Calculated properties

Si(0)–Si(+2)–O pathway for silicon migration at the rough interface of (001)-oriented silicon with SiO₂ (entry 18: Si–Si = 2.34 Å, Si–O–Si = 140°)
functional: HSE06 (CP2K, on relaxed structures)
ΔEf referenced to the same atom in the Si crystal: 3.94 eV

Ge hopping along Si⁰-Si²⁺-O at a Si(110)/SiO2 interface, model D (entry 25: Si-Si 2.35 Å, Si-O-Si 134°) at -0.1% strain
functional: HSE06 (CP2K, on a learned potential's structure, auxiliary basis: admm-tz2p, mesh: 2, spin orbit: False)
ΔEf referenced to the same atom in the Si crystal: 2.27 eV